Computed values

We ran PBE+D3(BJ) on In2Al5AsSb4P2 [Cm] (remark: doubtful: it includes the strain energy of another functional's geometry) and found that its mixing energy relative to In$_{2}$Al$_{5}$AsSb$_{6}$ and In$_{2}$Al$_{5}$AsP$_{6}$ in the P1 structure is 36.74 meV/atom.